Task: estimate the SevenNet-0 (machine-learned potential) result for As$_2$O$_2$Te (I4/mmm, tetragonal) (remark: doubtful: it relaxed to a cell whose proportions differ from the given one's by over 8%; without LO-TO splitting).
Answer: top zone-centre optical mode 347 cm⁻¹

Q: What does DFT-LDA give for CsPb$_2$F$_5$ (cesium lead fluoride) (I4/mmm, tetragonal) (remark: without LO-TO splitting)?
A: The top zone-centre optical mode is 342 cm⁻¹.

Task: estimate the r2SCAN+D3(BJ) result for C7H9NO6S (P-1) (at 1 GPa) (remark: without LO-TO splitting).
Answer: top zone-centre optical mode 3241 cm⁻¹

Q: What does DFT (PBEsol) give for Tl3SbBr6 (Fm-3m) (remark: without LO-TO splitting)?
A: The top zone-centre optical mode is 171 cm⁻¹.

Q: What does DFT (PBEsol) give for Hf2ZrTiO8 (P-42m) (-1% biaxial strain in the (001) plane) (remark: without LO-TO splitting)?
A: The top zone-centre optical mode is 739 cm⁻¹.

Q: What does PET-OMat-S (machine-learned potential) give for intermetallic RhPt$_5$ (P4/mmm, tetragonal) (remark: without LO-TO splitting)?
A: The top zone-centre optical mode is 201 cm⁻¹.

Task: estimate the SevenNet-l3i5 (machine-learned potential) result for ordered TiTa$_{0.5}$Nb$_{0.5}$NiGe$_5$ (I4/mmm, tetragonal) (remark: without LO-TO splitting).
Answer: top zone-centre optical mode 284 cm⁻¹

Task: estimate the PET-OMAD-S (machine-learned potential) result for La4Pd3Li (Pmm2) (remark: without LO-TO splitting).
Answer: top zone-centre optical mode 328 cm⁻¹

Q: What does r2SCAN+D3(BJ) give for CS$_{14}$ (R$\bar{3}$m, rhombohedral) (remark: without LO-TO splitting)?
A: The top zone-centre optical mode is 1552 cm⁻¹.

Q: What does DFT (PBEsol) give for intermetallic VMnFeSn (F$\bar{4}$3m, cubic) (remark: without LO-TO splitting)?
A: The top zone-centre optical mode is 289 cm⁻¹.

Task: estimate the CHGNet 0.3.0 (machine-learned potential) result for UIr$_2$Ge$_2$ (uranium iridium germanide) (I4/mmm, tetragonal) (+3% biaxial (001) strain at constant perpendicular cell length) (remark: not the ground state; without LO-TO splitting).
Answer: top zone-centre optical mode 200 cm⁻¹

Task: estimate the PET-OMat-S (machine-learned potential) result for Co$_2$Pt$_5$Ir$_3$Si$_5$ (cobalt platinum iridium silicide) (R3m, rhombohedral) (remark: without LO-TO splitting).
Answer: top zone-centre optical mode 376 cm⁻¹

Q: What does SevenNet-0 (machine-learned potential) give for intermetallic MgZr$_4$Co$_5$ (P4/mmm, tetragonal) (remark: without LO-TO splitting)?
A: The top zone-centre optical mode is 291 cm⁻¹.

Task: estimate the DFT (PBEsol) result for intermetallic ThBi (R$\bar{3}$m, rhombohedral) (+2% strain along [0001], no Poisson relaxation) (remark: without LO-TO splitting).
Answer: top zone-centre optical mode 123 cm⁻¹

Task: estimate the AM05 result for RbKZnS (rubidium potassium zinc sulfide) (F$\bar{4}$3m, cubic) (remark: without LO-TO splitting).
Answer: top zone-centre optical mode 125 cm⁻¹

Q: What does PET-OMat-S (machine-learned potential) give for Sb$_2$GaP$_2$As (Imm2, orthorhombic) (remark: without LO-TO splitting)?
A: The top zone-centre optical mode is 306 cm⁻¹.

Q: What does MACE-MPA-0 (machine-learned potential) give for intermetallic Fe$_2$Pd$_8$Ir (C2/m, monoclinic) (remark: without LO-TO splitting)?
A: The top zone-centre optical mode is 207 cm⁻¹.

Task: estimate the PET-OMAD-S (machine-learned potential) result for intermetallic LiTaOsSn (F$\bar{4}$3m, cubic) (remark: without LO-TO splitting).
Answer: top zone-centre optical mode 385 cm⁻¹

Q: What does PET-OMat-S (machine-learned potential) give for intermetallic Mo$_2$Ir$_3$Ni$_3$ (P$\bar{6}$m2, hexagonal) (remark: without LO-TO splitting)?
A: The top zone-centre optical mode is 235 cm⁻¹.

Q: What does r2SCAN meta-GGA give for Sr$_2$UPbO$_6$ (strontium uranium lead oxide) (Fm$\bar{3}$m, cubic) (remark: without LO-TO splitting)?
A: The top zone-centre optical mode is 739 cm⁻¹.

Task: estimate the DFT (PBEsol) result for ScTaFeGe$_2$ (scandium tantalum iron germanide) (C2/m, monoclinic) (remark: without LO-TO splitting).
Answer: top zone-centre optical mode 362 cm⁻¹

Task: estimate the SevenNet-0 (machine-learned potential) result for Zn$_2$CdSnO$_4$ (zinc cadmium tin oxide) (Imm2, orthorhombic) (remark: without LO-TO splitting).
Answer: top zone-centre optical mode 521 cm⁻¹

Task: estimate the SevenNet-l3i5 (machine-learned potential) result for CdZn3SiO6 (R3m) (remark: without LO-TO splitting).
Answer: top zone-centre optical mode 649 cm⁻¹

Q: What does MACE-MPA-0 (machine-learned potential) give for BaNi$_2$Si (barium nickel silicide) (R3m, rhombohedral) (remark: without LO-TO splitting)?
A: The top zone-centre optical mode is 317 cm⁻¹.